Simulation summary

Compound, Case, Theory, Remark, Result
α-cristobalite SiO2(101) with 4.9 single silanols per nm², "F atom (bonded to Hf; one of 4 alike) of intact adsorbed HfF4, coverage 0.61 per nm²", r2SCAN+rVV10, -, internuclear distance of the fluorine-hafnium bond 1.90 Å; height relative to the topmost heavy atom of the surface before adsorption 2.7 Å
uncovered (110) face of tungsten, "F atom (bonded to Hf) of intact adsorbed HfF4, adsorbate coverage of 0.88 per nm²", r2SCAN+rVV10, -, internuclear distance of the fluorine-hafnium bond 1.90 Å; height relative to the topmost heavy atom of the surface before adsorption 3.9 Å
fluorinated (-111) facet of m-HfO2 (θ_F = 18.3 nm⁻²), "surface F atom (bonded to Hf; 0.5 Å below the adsorbate-free surface's top heavy atom) beside intact adsorbed RuO4, adsorbate coverage of 0.76 per nm²", r2SCAN+rVV10, "the surface is metastable, as it has a lower form; a bond of the surface opens", internuclear distance of the fluorine-hafnium bond 1.92 Å
Ru(0001) with a quarter monolayer of atomic oxygen adsorbed at hcp hollows in a (2×2) arrangement, "F atom (bonded to Hf, and to Ru of the surface; one of 2 alike) of intact adsorbed HfF4, adsorbate coverage of 0.99 per nm²", r2SCAN+rVV10, -, internuclear distance of the fluorine-hafnium bond 2.03 Å; length of the F-Ru bond to the substrate 2.36 Å; height relative to the topmost heavy atom of the surface before adsorption 1.1 Å
β-Si3N4(0001) with 6.0 F and 6.0 NH per nm², "surface F atom (bonded to Hf of the adsorbate; accepting an H bond from N; 0.6 Å above the adsorbate-free surface's top heavy atom) beside reacted Hf(OMe)4 (turned into C4H12FHfO4 (with F from the slab, on Si)), coverage 0.67 per nm²", r2SCAN+rVV10, other products may be lower, bond length between surface F and adsorbate Hf 2.00 Å; acceptor···H separation in the H bond accepted from N–H 1.84 Å
OH-covered 4H-SiC (0001) face (one OH per topmost silicon atom), "F atom (bonded to Hf; accepting an H bond from O; one of 3 alike) of intact adsorbed HfF4, adsorbate coverage of 1.02 per nm²", r2SCAN+rVV10, an idealized termination, internuclear distance of the fluorine-hafnium bond 1.97 Å; acceptor···H separation in the H bond accepted from O–H 1.63 Å; height relative to the topmost heavy atom of the surface before adsorption 1.9 Å
uncovered (110) face of molybdenum, "F atom (bonded to Hf, and to Mo of the surface; one of 3 alike) of intact adsorbed HfF4, adsorbate coverage of 0.89 per nm²", r2SCAN+rVV10, -, internuclear distance of the fluorine-hafnium bond 2.04 Å; length of the F-Mo bond to the substrate 2.19 Å; height relative to the topmost heavy atom of the surface before adsorption 2.3 Å
zircon-type hafnium orthosilicate, "vacancy-F pair (V_O–F_O), charge state -2, Cs symmetry", RPBE at r2SCAN's lattice, -, shortest F–Hf bond length at the defect 2.094 Å